Simulation summary

* MoPd3Zn2 (P4/mmm): DFT-r2SCAN ρ0λ along c 13.99 10⁻¹⁶ Ω m²